Compound & Space group & Theory & Result \\
\hline
Ba1 Cr1 Li3 N3 & R-3 & r2SCAN & average Bader volume of Li 3.2 Å3; average Bader volume of Ba 23.1 Å3; average Bader volume of Cr 11.4 Å3; average Bader volume of N 18.5 Å3 \\
Ga3 Mg2 Rh2 & C2/m & r2SCAN & abs. cross section per particle volume (small sphere in water, 400–700 nm) 19 μm²/μm³; abs. cross section per particle volume (small sphere in water, 700–1350 nm) 6.2 μm²/μm³ \\